The 12 Zn atoms in amorphous InZnO_x (In/Zn = 5/1) (sample 4, generated by quenching, no defect introduced) was studied in r2SCAN with semicore states (remark: such values missed their lab check; a learned potential made the glass), where its mean absolute ⁶⁷Zn quadrupolar coupling constant C_Q over all sites equals 24.1 MHz, its ⟨abs(C_Q)⟩ of ⁶⁷Zn over the 8 sites with 4 Zn–O bonds each equals 26.3 MHz and its ⟨abs(C_Q)⟩ of ⁶⁷Zn over the 4 sites with 5 Zn–O bonds each equals 19.8 MHz.

Within r2SCAN with semicore states, the 24 Zn atoms in amorphous InZnO_x (In/Zn = 2/1) (sample 5, generated by quenching, no defect introduced) (remark: such values missed their lab check; a learned potential made the glass) is found to have a mean absolute ⁶⁷Zn quadrupolar coupling constant C_Q over all sites of 22.7 MHz, a ⟨abs(C_Q)⟩ of ⁶⁷Zn over the 17 sites with 4 Zn–O bonds each of 23.9 MHz and a ⟨abs(C_Q)⟩ of ⁶⁷Zn over the 7 sites with 5 Zn–O bonds each of 19.6 MHz.

Within r2SCAN with semicore states, the 24 Zn atoms in amorphous mixed oxide of indium, gallium and zinc in the atomic proportions 5:1:3 (sample 6, generated by quenching, no defect introduced) (remark: such values missed their lab check; a learned potential made the glass) is found to have a mean absolute ⁶⁷Zn quadrupolar coupling constant C_Q over all sites of 20.4 MHz, a ⟨abs(C_Q)⟩ of ⁶⁷Zn over the 16 sites with 4 Zn–O bonds each of 23.0 MHz and a ⟨abs(C_Q)⟩ of ⁶⁷Zn over the 8 sites with 5 Zn–O bonds each of 15.1 MHz.